Computed values

Formula & Space group & Functional & Adsorption energy of intact H$_2$O (r²SCAN) [eV] \\
\hline
(111)-oriented A15 Ti$_3$Ir surface & #223 & r2SCAN & -1.06 \\